YAgOS (R-3m) by r²SCAN -> effective mass of conduction electrons within the a–b plane 0.50 m0, electron effective mass along [001] 0.47 m0
monoclinic Ru2Rh6Pt (C2/m, no. 12) by r²SCAN -> interband ε_2 at 3 eV 17, interband ε_2 at 5 eV 3.9
monoclinic C10H12Br2O4 (P21/c, no. 14) by r²SCAN+rVV10 -> hull distance 244 meV per atom, cohesive energy per atom 4.58 eV/atom, theoretical density 2.04 g/cm³
orthorhombic Ba3Al2Sn2 (Immm, no. 71) by r²SCAN -> average Bader volume per Ba atom 32.5 Å³, average Bader volume per Al atom 25.7 Å³, average Bader volume per Sn atom 51.9 Å³
orthorhombic Sr2MgCu (Amm2, no. 38) by r²SCAN -> average Bader volume per Sr atom 26.5 Å³, average Bader volume per Mg atom 34.5 Å³, average Bader volume per Cu atom 48.0 Å³
Ca3ZnAl3Si2 (P-62m) by r²SCAN -> mean Bader charge on calcium atoms 1.32 e, mean Bader charge on zinc atoms -1.25 e, mean Bader charge on aluminum atoms 0.55 e, mean Bader charge on silicon atoms -2.17 e
K2Na3AuO4 (C2/m) by r²SCAN -> hole effective mass at 2° from [101] 1.8 m0, b-axis hole mass m_h,b 2.9 m0, hole effective mass along [10−1] 11 m0
Cu5ZnAl (Cmcm) by r²SCAN -> Al quadrupolar coupling magnitude 11.7 MHz, Al NQR frequency ν_NQR (highest line) 3.48 MHz